Formula & Case & Theory & Spin magnetic moment within the atom-centered spheres of the CuI at 23.72 fs into the trajectory [μ_B] & Spin magnetic moment within the atom-centered spheres of the CuI at 48.87 fs into the trajectory [μ_B] & Spin magnetic moment within the atom-centered spheres of the CuI at 75.71 fs into the trajectory [μ_B] & Spin magnetic moment within the atom-centered spheres of the CuI at 105.79 fs into the trajectory [μ_B] & Spin magnetic moment within the atom-centered spheres of the CuI at 141.14 fs into the trajectory [μ_B] & Spin magnetic moment within the atom-centered spheres of the CuI at 188.97 fs into the trajectory [μ_B] \\
\hline
initially bare Cu(111), then modified (added I: 1.5 per nm²) & recoil ejection of CuI from the surface, kick along the outward normal to the group CuI as a whole with ligands that it shared with its neighbours, which has 9 Cu-Cu and 2 I-Cu bonds to the surface and whose Cu lies 2.22 Å below the highest atom, 0.66 nm² cell at 0 K, one trajectory after a recoil of 5.343 eV & r²SCAN molecular dynamics & 0.00 & 0.00 & 0.00 & 0.00 & 0.00 & 0.00 \\